Task: estimate the rSCAN result for CdCuO2 (P21/m).
Answer: density of states N(E) averaged over approximately EF ± 0.2 eV 0.181 states/eV per atom

Q: What does rev-vdW-DF2 give for Al4 Co6 Nb1 Ta1 (Pmm2, orthorhombic)?
A: The magnetic moment is 0.28 μB per atom.

Q: What does HSE06@PBE give for thortveitite-type indium germanate (C2/m, monoclinic) ([100], [010] shear strain component = +5.4%)?
A: The calculated E_gap is 3.73 eV.
In the lab, unstrained In2Ge2O7 (C2/m) shows a band gap of 4.43 eV.

Q: What does r2SCAN give for GaSb (gallium antimonide)?
A: The unit cell dimension a is 6.133 angstrom, the crystal density is 5.514 g/cc and the average nearest-neighbor distance is 2.656 angstrom.
In the lab, it shows a = 6.094 Å (cubic, 298 K) and a density of 5.62 g/cm³ (zincblende).